First-principles data

Q: What does LAK on r²SCAN geometries give for an O atom (bonded to 4 In; 3.32 Å from the defect) at interstitial H (charge +1; as a hydroxyl; nearest metals Ga at 2.5 Å, Ga at 2.6 Å, In at 2.6 Å, In at 2.7 Å and In at 2.7 Å) in amorphous InGaZnO₄ cooled from the melt at 3 K/ps (remark: such values missed their lab check; a learned potential made the glass)?
A: The quadrupole coupling C_Q of ¹⁷O is 1.82 MHz.